| Crystal | Symmetry | Theory | DOS at the Fermi level [per eV per atom] |
|---|---|---|---|
| Nb2Ru2Zn | Cmcm, No. 63 | DFT-r2SCAN | 0.64 |
| Ni7Al | Fm-3m, No. 225 | DFT-r2SCAN | 1.03 |
| HfFe5P3 | P21/m | DFT-r2SCAN | 0.40 |
| B2 CoGa | Pm-3m, No. 221 | DFT-r2SCAN | 0.31 |
| Hf3ZrPt2 | P4mm, No. 99 | DFT-r2SCAN | 0.46 |
| SrRhGa3 | P6_3/mmc, No. 194 | DFT-r2SCAN | 0.58 |
| WCr3B4 | Imm2, No. 44 | DFT-r2SCAN | 0.33 |
| Sc4Ir3Zn | I4/mmm, No. 139 | DFT-r2SCAN | 0.39 |
| Li2CaAl2Ge2 | R-3m | DFT-r2SCAN | 0.12 |
| Zr5GaBi3 | P6_3/mcm, No. 193 | DFT-r2SCAN | 0.40 |
| Ca3Au2 | P4/mbm | DFT-r2SCAN | 0.68 |
| Ti3Ni3Pt2 | Pmmm, No. 47 | DFT-r2SCAN | 0.61 |